{"formula": "H11W9", "sg": "R-3m, no. 166", "xc": "r2SCAN", "formation energy [eV/atom]": 0.21}
{"formula": "C9Mo5Ti2V2", "sg": "P-6m2, no. 187", "xc": "HSE06", "calculated band gap [eV]": 0.00}